First-principles data

r2SCAN gives ScPdCu (Cmcm) a wavelength of the reflectance dip of 510 nm and a reflectivity at the dip of 42 %. r2SCAN gives CaLa2Rh4Sn3 (P-4m2) a wavelength of the reflectance dip of 700 nm and a reflectivity at the dip of 45 %. r2SCAN gives Zr3Mn2Al (P4/mmm) a wavelength of the reflectance dip of 420 nm and a reflectivity at the dip of 47 %. r2SCAN gives Ba5SrZn6 (Cmmm) a wavelength of the reflectance dip of 660 nm and a reflectivity at the dip of 53 %. r²SCAN+rVV10 predicts that La5Sn2P2 (Cmce) has a wavelength of the reflectance dip of 560 nm and a reflectivity at the dip of 39 %. r2SCAN gives Hf4GeC2As (P-6m2) a wavelength of the reflectance dip of 400 nm and a reflectivity at the dip of 40 %. r2SCAN predicts that Sc3Au2In3 (P-62m) has a wavelength of the reflectance dip of 400 nm and a reflectivity at the dip of 48 %. r2SCAN gives YNiRhIn (F-43m) a wavelength of the reflectance dip of 540 nm and a reflectivity at the dip of 46 %. r2SCAN predicts that CaLaAg4 (F-43m) has a wavelength of the reflectance dip of 420 nm and a reflectivity at the dip of 35 %. r2SCAN predicts that NdNi2Al3 (P6/mmm) has a wavelength of the reflectance dip of 660 nm and a reflectivity at the dip of 44 %. r2SCAN predicts that Hf4RhZn (P4/mmm) has a wavelength of the reflectance dip of 700 nm and a reflectivity at the dip of 46 %. r2SCAN gives SrAu5Si2 (Immm) a wavelength of the reflectance dip of 430 nm and a reflectivity at the dip of 43 %. r2SCAN predicts that Zn4As2P (Fd-3m) has a wavelength of the reflectance dip of 600 nm and a reflectivity at the dip of 26 %. r²SCAN+rVV10 predicts that Ba2Rh3PdBi4 (P-4m2) has a wavelength of the reflectance dip of 440 nm and a reflectivity at the dip of 31 %. r2SCAN gives LaZn2Sn2 (I4/mmm) a wavelength of the reflectance dip of 600 nm and a reflectivity at the dip of 55 %. r2SCAN predicts that BaCu2Si2 (I4/mmm) has a wavelength of the reflectance dip of 490 nm and a reflectivity at the dip of 37 %.